the transition state in the aqueous cleavage of the Ge-H bond of GeH2(GeH3)-H (a cluster model of germanium) by HF with H3O⁺ (3 further explicit waters, etchant at 1 mol/L, its parts already together, direct path with no adduct; at this point: Ge-F forms, Ge-H breaks and 3 H transfers) was studied in B3LYP-D4/C-PCM, where its Ge-H distance (bond to the leaving group) equals 1.776 Å, its magnitude of the imaginary frequency equals 817 cm-1, its Ge-F distance (forming bond) equals 2.178 Å and its angle between the forming bond and the bond to the leaving group equals 175 degrees.